First-principles data

At the DFT (PBEsol) level, monoclinic Ga1 In1 La3 Ni4 [Cm, No. 8] shows an energy of mixing from La3Ni4Ga2 and La3Ni4In2 in the C2/m structure of 0.904 meV/atom.